1. distorted, bare (100) slab of cubic TaN, surface Ta atom (bonded to 5 N, and to Cl of the adsorbate; 0.5 Å below the adsorbate-free surface's top heavy atom; one of 3 alike) beside reacted PCl3 (split into P (on N and Ta) and 3 × Cl (on Ta)), coverage 0.65 per nm²: PBEsol ΔSCF on r²SCAN+rVV10 geometries (remark: its lab check passed, but had no case like this; the thin slab distorts; the surface is metastable, as it has a lower form; the slab is probably too thin, so it may be 0.4 eV off; its calibration, in a metal, may not carry over; other products may be lower) Ta 4f7/2 core-level binding energy relative to E_F (calibrated against one experimental peak) 23.93 eV